First-principles data

With DFT-HSE06, we obtain for a Co-on-Hf substitution in baddeleyite-type HfO2 (charge 0, spin 5/2, about C1 symmetry, nucleus: Co with 6 O at 1.85 to 2.14 Å, part of the defect and with the most spin) (remark: a lower, rearranged state exists) a site spin magnetisation (Voronoi-cell integration) of 3.203 electrons, an atomic s spin population ρs (PAW sphere) of 0.001 electrons, a p contribution to the site's PAW-sphere spin magnetisation of 0.008 electrons and an integrated d spin density inside the atomic PAW sphere of 3.161 electrons.
With DFT-r2SCAN, we obtain for V_O–2F complex near the interface of a-HfO2 on a-InGa3Zn2O8 (a-HfO2 side of interface 1, d = 1.0 Å) (remark: one site in one model; includes a wider rearrangement of the stack; a lower structure may be missing; not checked against measurements) a passivation energy gain relative to 2 free F atoms (positive = bound), for charge +2 both with and without the added atoms of 6.58 eV, an Eb relative to 2 free F atoms (positive if bound), EF at the VBM of a-InGa3Zn2O8 of 6.58 eV, an Eb relative to 2 free F atoms (positive if bound), EF at midgap of a-InGa3Zn2O8 of 8.04 eV and a −ΔE for the capture of 2 free F atoms, EF at the CBM of a-InGa3Zn2O8 of 9.75 eV.
With transition-state theory on RPBE//r²SCAN+rVV10, we obtain for the reaction B-O-H* + Hf(NMe2)4 → B-O-Hf(NMe2)3* + HNMe2 (next cycle's ligand exchange; following O-H* + BCl3 → O-BCl2* + HCl and then O-BCl2* + H2O → O-BCl(OH)* + HCl and then O-BCl(OH)* + H2O → O-B(OH)2* + HCl; the grafted B is bonded to one O of the surface) on SiO2(101) surface (α-cristobalite) bearing 4.9 OH/nm² as single silanols (1.63 nm² surface cell) (remark: r2SCAN+rVV10 missed its lab check on barriers; a lower path may exist; the products lie above the transition state) a base-10 logarithm of the rate constant (s⁻¹) at 100 °C, with the adsorbed state as the initial state of 5.1, a base-10 logarithm of the rate constant (s⁻¹) at 200 °C, with the adsorbed state as the initial state of 6.7, a base-10 logarithm of the rate constant (s⁻¹) at 300 °C, with the adsorbed state as the initial state of 7.7 and a base-10 logarithm of the rate constant (s⁻¹) at 400 °C, with the adsorbed state as the initial state of 8.4.
With ωB97M-V with measured sublimation enthalpies, we obtain for the reaction Ir(acac)3(g) + 57/2 O3(g) → Ir(s) + 9 CO2(g) + 6 CO(g) + 57/2 O2(g) + 21/2 H2O(g) (acac: acetylacetonate) (remark: this method missed its lab check) a ΔH(298 K) of reaction of -111.16 eV.